{"formula": "4H-SnS2", "case": "+2% biaxial strain parallel to (0001)", "xc": "r²SCAN+D3(BJ)", "relative change in the (0001) interplanar spacing [%]": -1.531}
{"formula": "CsYBiH", "sg": "P3m1", "xc": "r2SCAN", "calculated minimum direct energy gap [eV]": 2.190}